Calculated properties

## amorphous In-Zn mixed oxide with a molar In-to-Zn ratio of 5:1, O atom (bonded to 3 In and 1 Zn; 2.76 Å from the defect) at interstitial H (charge -1; as a hydroxyl; nearest metals In at 2.6 Å, In at 2.8 Å, In at 2.8 Å, In at 2.8 Å and In at 2.8 Å)
HSE06 on r2SCAN geometries results
remark: such values missed their lab check; a learned potential made the glass; it may ionize in a larger cell; metals trap two of the electrons, and in HSE06 such forms are almost never as stable as charge +1; includes a lasting rearrangement of the glass
oxygen-17 quadrupolar coupling C_Q: -2.46 MHz

## hexagonal wurtzite Zn₀.₆₇Mg₀.₃₃O(0001) slab between the Rh-terminated (001) surfaces of two RhAl electrodes shorted together, 8 cation planes thick, ordered alloy with zigzag chains of the rarer cation, CsCl-type RhAl strained to fit the film, abrupt single-domain model
r2SCAN+rVV10 results
remark: not checked against measurements
average out-of-plane polar displacement of cations relative to anions in the bulk: 0.61 Å

## HfSiO4 (space group I41/amd), Fe on Hf's site, net spin 5 μB at charge -1 and 4 μB at charge -2
DD-r2SCAN results
remark: such barriers missed their lab check, and real ones can be far lower
classical electron trapping barrier from configuration-coordinate potential energy curves, defect charge -1 before capture: 2.15 eV
nonradiative electron capture barrier in the Marcus approximation, charge state -1 before capture: 1.99 eV

## amorphous Ga-Zn mixed oxide with a molar Ga-to-Zn ratio of 1:5, O atom (bonded to 1 Ga and 3 Zn; 3.46 Å from the defect) at interstitial H (charge +1; as a hydroxyl; nearest metals Zn at 2.4 Å, Ga at 2.5 Å, Zn at 2.6 Å, Zn at 2.6 Å and Zn at 2.8 Å)
r²SCAN results
remark: not checked against measurements; a learned potential made the glass; includes a lasting rearrangement of the glass; without the cell's charged background, about 0.2 eV higher per unit of positive charge; with the core hole its sign may differ
O 1s binding energy shift without final-state effects, relative to the O average in the defect-free film: 0.09 eV
initial-state O 1s core-level shift (CLS) from the same atom's binding energy in the pristine structure: 0.05 eV